Calculated properties

r²SCAN+rVV10 run on MgBr2·2H2O in C2/m, no. 12 finished: largest phonon frequency in the Brillouin zone = 3645 cm-1, highest long-wavelength LO phonon frequency ωLO = 3645 cm-1, average phonon frequency = 851 cm-1, Debye temperature from the first moment of the phonon density of states = 1633 K, largest gap in the vibrational density of states (VDOS) = 1880 cm-1, phonon zero-point energy EZP = 158.3 meV/atom
DFT (r2SCAN) run on La2SiO4(CN2) in P21/c finished: largest phonon frequency in the Brillouin zone = 2098 cm-1, highest long-wavelength LO phonon frequency ωLO = 2098 cm-1, average phonon frequency = 465 cm-1, Debye temperature from the first moment of the phonon density of states = 892 K, largest gap in the vibrational density of states (VDOS) = 730 cm-1, phonon zero-point energy EZP = 86.5 meV/atom